Simulation summary

Compound	System	Functional	Remark	Solute binding energy relative to an interstitial site in bulk Al, negative if bound [eV]
O at the Σ11 (113)[1-10] symmetric tilt grain boundary in fcc Al	most stable interstitial site, one solute atom per 0.93 nm²	r2SCAN	this method missed its lab check	-0.11